With harmonic transition-state theory on RPBE//rev-vdW-DF2, we obtain for the reaction Rh(C2H4)2(Cp)* + H* → Rh(C2H4)2* + CpH* on Rh(100) (remark: the path may rise further; the barrier may be far too high, as the path may not begin at the reactant's lowest pose; only an estimate, as no saddle converged) a log10 of the site-normalized backward rate constant in s⁻¹ at unit coverages, 300 °C of -2.0.
Calculations on the reaction Ru(cod)(CO)3* → Ru(CO)3* + cod* on Ru(0001) (cod: 1,5-cyclooctadiene) with harmonic transition-state theory on r²SCAN+rVV10//rev-vdW-DF2 (remark: the same calculation in rev-vdW-DF2 missed its lab check on barriers; a ligand is bound by another atom than usual) yield a log10 of the site-normalized backward rate constant in s⁻¹ at unit coverages, 300 °C of -10.1.